Simulation summary

- Mg2Pt3Ta (P4/mmm), Zn substitutional on Mg (Zn_{Mg}), 1/8 substitution: LDA density of states within about 0.4 eV of the Fermi level 0.400 states/eV per atom
- PdRuSc2 (110) (P4/mmm), 4.6 Å slab: PBEsol work function 3.9 eV